Computed values

At the PBEsol level, a neutral Fe vacancy in InFeO3 (#194) (simulation box of 30 atoms) shows an average DOS within approximately ±0.4 eV of the Fermi level of 0.428 states/eV per atom, a spin polarisation near the Fermi level of -53.72 %, a net μ_spin per cell of 13.39 Bohr magnetons and a largest on-site spin moment of 2.714 Bohr magnetons.

According to PBE, TaTiN2 (#174) has an average DOS within approximately ±0.4 eV of the Fermi level of 0.354 states/eV per atom.